First-principles data

Within DFT-r2SCAN, Fe3Co7 (P4/mmm, No. 123) is found to have a G of 114 GPa and an E-modulus of 288 GPa.
Within r²SCAN+rVV10, CsNdHgTe3 (Cmcm, No. 63) is found to have a G of 13 GPa and an E-modulus of 33 GPa.
Within r²SCAN+rVV10, CaCuN (P4_2/mmc, No. 131) is found to have a G of 54 GPa and an E-modulus of 139 GPa.
beta-cadmium diphosphide was studied in DFT-r2SCAN, where its G equals 30 GPa and its E-modulus equals 78 GPa.
Within r²SCAN+D4, MoO2Br2 (Cc) is found to have a G of 13 GPa and an E-modulus of 34 GPa.
Within r²SCAN+rVV10, LaVGe3 (P63/mmc) is found to have a G of 71 GPa and an E-modulus of 170 GPa.
Within DFT-PBEsol, ZrCu5 (F-43m, No. 216) is found to have a G of 67 GPa and an E-modulus of 177 GPa.
Within DFT-r2SCAN, Li6ZnO4 (P4_2/nmc, No. 137) is found to have a G of 66 GPa and an E-modulus of 160 GPa.
LiFeSi2O6 (C2/c) was studied in r²SCAN+U, where its G equals 66 GPa and its E-modulus equals 167 GPa.
RbAg2Te2 (I4/mmm, No. 139) was studied in r²SCAN+rVV10, where its G equals 12 GPa and its E-modulus equals 31 GPa.
MoZn3 (I4/mmm, No. 139) was studied in DFT-r2SCAN, where its G equals 39 GPa and its E-modulus equals 107 GPa.
Lu2Mo2C3 (C2/m, No. 12) was studied in DFT-r2SCAN, where its G equals 95 GPa and its E-modulus equals 241 GPa.